We ran transition-state theory on r2SCAN+rVV10 on tetrakis(dimethylamido)hafnium adsorbed on a full inhibitor layer of ethanol (bound by EtOH → C2H5O* + ½ H2; 5.7 per nm²) on clean (0001) surface of ruthenium (1.57 nm² surface unit cell) (remark: not checked against measurements; with estimated vibrations) and found that its lg(k_des/s⁻¹), molecular desorption, T = 150 °C is 12.4.